First-principles data

With ωB97M-V//r²SCAN+rVV10, we obtain for the etch reaction ZrO2(s) + 4 CF3COOH(g) → Zr(CF3COO)4(g) + 2 H2O(g) of bulk ZrO2 [P21/c] (remark: only r2SCAN+rVV10 has a lab check's verdict) an overall reaction energy per atom removed of 0.76 eV.